formula; system; method; remark; band position (harmonic approximation) [cm^-1]
hydroxylated α-cristobalite SiO2(101) (single silanols, 4.9 OH/nm²); "band of the wag of CH2 bonded to two C (mixed with the twist of CH2 bonded to two C; C-C stretch of CH2 bonded to two C; the lower in wavenumber of 2 such; one mode per cell) at the reacting site after the step Ru(chd)(CO)3 → Ru(chd)(CO)2* + CO (chd = 1,3-cyclohexadiene), A_cell = 1.6 nm²"; rev-vdW-DF2; "such values missed their lab check in r2SCAN+rVV10; the product may have lower forms"; 1237